DFT results

Q: What does PBEsol give for intermetallic CaZn2Ga3 (P6/mmm) (remark: without LO-TO splitting)?
A: The highest Γ-point phonon frequency is 232 cm^-1.